Calculated properties

| formula | case | functional | remark | result |
|---|---|---|---|---|
| AlP (space group F-43m) doped with 3.8×10²⁰ cm⁻³ Sn occupying 1.56% of the Al sublattice | periodically repeated neutral dopants, lattice constants fixed at the undoped r2SCAN values, no SOC | LAK on r2SCAN geometries | the same calculation in HSE06 missed its lab check | calculated doped-minus-undoped band gap difference using the host-like band edges -0.015 eV |
| R3m γ-InSe with 2% P_Se (P concentration 3.4×10²⁰ cm⁻³) | no SOC, bulk layered, periodic neutral dopants at the undoped r2SCAN+rVV10 lattice constants, 3m site beside 3 In, lower half of the layer in z | LAK on r2SCAN+rVV10 geometries | the same calculation in HSE06 missed its lab check; another form is close in energy, and other methods may prefer it | calculated doped-minus-undoped band gap difference using the host-like band edges -0.058 eV |
| rutile-phase GeO₂ (space group P42/mnm) with 2.08% of the Ge atoms replaced by Zr (7.5×10²⁰ cm⁻³) | periodically repeated neutral dopants, lattice constants fixed at the undoped r2SCAN values, no SOC | LAK on r2SCAN geometries | the same calculation in HSE06 missed its lab check | calculated doped-minus-undoped band gap difference using the host-like band edges 0.118 eV |
| AlP (space group F-43m) doped with 7.6×10²⁰ cm⁻³ O occupying 3.12% of the P sublattice | ordered neutral dopants, r2SCAN lattice parameters of the pristine host, site symmetry 3m, spin-orbit coupling neglected | r2SCAN meta-GGA | not checked against measurements; other states lie between the host-like edges | calculated doped-minus-undoped band gap difference using the host-like band edges 0.053 eV |
| InN:Sn (P6₃mc) with [Sn] = 8.9×10²⁰ cm⁻³ (2.78% of In sites) | periodically repeated neutral dopants, lattice constants fixed at the undoped r2SCAN values, no SOC | LAK on r2SCAN geometries | the same calculation in HSE06 missed its lab check | calculated doped-minus-undoped band gap difference using the host-like band edges -0.046 eV |
| hexagonal ZnO (P63mc) with Ce substituting for 2.78% of the Zn atoms (1.2×10²¹ cm⁻³) | periodic array of neutral dopants, undoped r2SCAN lattice, site symmetry m, no SOC | TASK on r2SCAN geometries | the same calculation in HSE06 missed its lab check; another form is close in energy, and other methods may prefer it | calculated doped-minus-undoped band gap difference using the host-like band edges 0.000 eV |
| Ge-doped AlAs (F-43m, 6.25% of Al sites substituted, 1.4×10²¹ cm⁻³) | periodically repeated neutral dopants, lattice constants fixed at the undoped r2SCAN values, no SOC | HSE06 on r2SCAN geometries | not checked against measurements; other states lie between the host-like edges | calculated doped-minus-undoped band gap difference using the host-like band edges -0.011 eV; calculated gap between occupied and unoccupied bands of the doped supercell at the sampled k-points 0.112 eV |
| InGaZnO4 (R3m) with Ge on 11.1% of the Zn sites (1.4×10²¹ cm⁻³) | crystal with Ga and Zn in separate layers, periodic array of neutral dopants, at the undoped r2SCAN lattice, site symmetry m, no spin-orbit coupling | r2SCAN meta-GGA | the same calculation in HSE06 missed its lab check | calculated doped-minus-undoped band gap difference using the host-like band edges -0.026 eV |
| Si-doped BAs (F-43m, 3.12% of As sites substituted, 1.1×10²¹ cm⁻³) | periodically repeated neutral dopants, lattice constants fixed at the undoped r2SCAN values, no SOC | LAK on r2SCAN geometries | the same calculation in HSE06 missed its lab check | calculated doped-minus-undoped band gap difference using the host-like band edges -0.052 eV |
| AlP (space group F-43m) doped with 3.8×10²⁰ cm⁻³ S occupying 1.56% of the P sublattice | periodically repeated neutral dopants, lattice constants fixed at the undoped r2SCAN values, no SOC | LAK on r2SCAN geometries | the same calculation in HSE06 missed its lab check | calculated doped-minus-undoped band gap difference using the host-like band edges -0.006 eV |
| In₂O₃ in the Ia-3 structure with 3.12% substitution of In by Ce (9.5×10²⁰ cm⁻³) | neutral dopant in a periodic supercell, site coordinated by 6 O, undoped r2SCAN lattice parameters, site symmetry 2, without SOC | LAK on r2SCAN geometries | the same calculation in HSE06 missed its lab check; another form is close in energy, and other methods may prefer it; dopant states pin the Fermi level, so the carrier count is an estimate | calculated doped-minus-undoped band gap difference using the host-like band edges 0.144 eV |
| rutile GeO2 (P42/mnm) with Nb on 4.17% of the Ge sites (1.5×10²¹ cm⁻³) | periodic array of neutral dopants, at the undoped r2SCAN lattice, no spin-orbit coupling | HSE06 on r2SCAN geometries | not checked against measurements; other states lie between the host-like edges | calculated doped-minus-undoped band gap difference using the host-like band edges 0.224 eV; calculated gap between occupied and unoccupied bands of the doped supercell at the sampled k-points 1.395 eV |